Crystal & Space group & Theory & Magnetic moment [μB/atom] \\
\hline
AuCrTe$_2$ & R-3m & OFR2 & 0.8 \\
Fe2Co3Pt3Ni4 & P-1 & r²SCAN & 1.3 \\